Task: estimate the r2SCAN+rVV10 result for an α-In2Se3-type monolayer of In2S2Se (S-In-S-In-Se from the bottom) (the polar form is the one with its fourfold metal below, uniform polarization reversal at fixed lattice, starting with the fourfold metal below and sixfold above, s is the path length over all atoms) (remark: not checked against measurements).
Answer: vacuum-to-vacuum electrostatic potential step (top minus bottom, s = 0.37 Å) -1.40 V, vacuum-to-vacuum electrostatic potential step (top minus bottom, s = 0.74 Å) -1.30 V, vacuum-to-vacuum electrostatic potential step (top minus bottom, s = 1.12 Å) -1.13 V, vacuum-to-vacuum electrostatic potential step (top minus bottom, s = 1.49 Å) -0.87 V, vacuum-to-vacuum electrostatic potential step (top minus bottom, s = 1.87 Å) -0.54 V and vacuum-to-vacuum electrostatic potential step (top minus bottom, s = 2.26 Å) -0.19 V